monoclinic HfO2 (space group P21/c), Al on Hf's site next to Al on Hf's site, net spin 1 μB at charge -1 and 0 μB at charge -2, in a metastable form at charge -2 by r2SCAN + one-dimensional multiphonon theory with HSE06 coupling (remark: one charge is never the lowest (negative U); the host also self-traps holes; from an extrapolated curve; near or past the s-wave limit, so it only shows fast capture; such values missed their lab check badly, and real capture can be far faster) → σ_p(T = 300 K) for direct multiphonon capture of a hole at a defect of charge -2 7.3e-13 cm²
aluminum nitride AlN, Co-on-Al substitution (CoAl), spin-polarized, total moment 5 μB at charge state +1 and 4 μB at charge state 0 by HISS + one-dimensional multiphonon theory with HSE06 coupling (remark: other routes probably dominate; such values missed their lab check badly, and real capture can be far faster) → σ_p(T = 300 K) for direct multiphonon capture of a hole at a defect of charge 0 2.8e-18 cm²